DFT results

1. CdHgSSe (space group P3m1): HSEsol theoretical Eg 0.71 eV
2. C1 Cr1 Hf4 N4 (space group I4mm): MS0 theoretical Eg 0.00 eV